Simulation summary

1. (CH3)3CNH2* → CH3C(CH2)(CH3)NH2* + H* on Rh(111) precovered with 3.0 CH2CHCH2/nm², surface cell area 1.01 nm²: RPBE//rev-vdW-DF2 (remark: the layer rearranges into a higher form than its reference, and a lower one may exist; the reactant is unbound in this method, so this means little) activation energy from the adsorbed reactant 1.38 eV
2. reaction cyclo[C(CH2CH3)CH2CH2CHCH]* → EtCpH* + H* on Al-terminated NiAl(100), EtCpH: 1-ethylcyclopentadiene: optB88-vdW//rev-vdW-DF2 (remark: the same calculation in rev-vdW-DF2 missed its lab check; the barrier may be too low, as DFT didn't follow the whole path) activation energy from the adsorbed reactant 0.85 eV
3. reaction MoO2(acac)2* → MoO(acac)2* + O* on Mo(111), acac: acetylacetonate: rev-vdW-DF2 (remark: this method missed its lab check; only an estimate, as no saddle converged) activation energy from the adsorbed reactant 0.50 eV, E_TS − E(gas-phase reactant) -6.48 eV
4. dissociation of adsorbed CH3CH(CH3)OH to adsorbed CH3CH(CH3)O and H on Ir(111) with 3.1 preadsorbed acetylacetonate ligands per nm², 1.61 nm² cell, acac: acetylacetonate: optB88-vdW//rev-vdW-DF2 (remark: the same calculation in rev-vdW-DF2 missed its lab check on clean surfaces' barriers; the layer has a lower arrangement that the search missed; the search may have missed a lower arrangement of the layer) activation energy from the adsorbed reactant 0.99 eV, E_TS − E(gas-phase reactant) 0.44 eV
5. reaction Ru(Me-amd)2(CO)2* → Ru(Me-amd)2(CO)* + CO* on Ru(0001) precovered with 7.5 O per nm², 1.59 nm² cell, Me-amd: N,N'-dimethylacetamidinate: RPBE//rev-vdW-DF2 (remark: the barrier may be far too high, as the path may not begin at the reactant's lowest pose; the reactant is unbound in this method, so this means little) activation energy from the adsorbed reactant 0.76 eV
6. reaction Al(C2H5)* → Al* + C2H5* on Al/Cu-terminated η2-CuAl(001) (axes b < c < a): RPBE//rev-vdW-DF2 activation energy from the adsorbed reactant 0.64 eV
7. the reaction tmm* → CH2C(CH)CH2* + H* on Al/Ru-terminated RuAl(110), tmm: trimethylenemethane: optB88-vdW//rev-vdW-DF2 (remark: the same calculation in rev-vdW-DF2 missed its lab check) activation energy from the adsorbed reactant 0.61 eV
8. HfSi(210) surface reaction SiHF* → SiH* + F* (Si-terminated slab, cell edges b < c < a): rev-vdW-DF2 (remark: this method missed its lab check) activation energy from the adsorbed reactant 0.14 eV
9. SiH3N(CH3)2* → SiH2N(CH3)2* + H* on Co/Si-terminated CoSi(100) with 2.6 acac per nm², 1.56 nm² cell, acac: acetylacetonate: optB88-vdW//rev-vdW-DF2 (remark: the same calculation in rev-vdW-DF2 missed its lab check on clean surfaces' barriers; it may split as it lands) activation energy from the adsorbed reactant 0.23 eV
10. reaction Hf(MeCp)(CH3)* → Hf(CH3)* + (MeCp)* on Hf/N-terminated HfN(100): r2SCAN+rVV10//rev-vdW-DF2 (remark: the same calculation in rev-vdW-DF2 missed its lab check; DFT didn't follow the whole path) activation energy from the adsorbed reactant 1.73 eV
11. the reaction Ni(CH2CHCH2)* → Ni* + CH2CHCH2* on Ni/Si-terminated NiSi(010) (axes b < a < c): optB88-vdW//rev-vdW-DF2 (remark: the same calculation in rev-vdW-DF2 missed its lab check; only an estimate, as no saddle converged) activation energy from the adsorbed reactant 0.67 eV
12. CH3Br* → CH3* + Br* on the Mo/Si-terminated (110) surface of tetragonal MoSi2: optB88-vdW//rev-vdW-DF2 (remark: the same calculation in rev-vdW-DF2 missed its lab check) activation energy from the adsorbed reactant 0.75 eV, E_TS − E(gas-phase reactant) -0.11 eV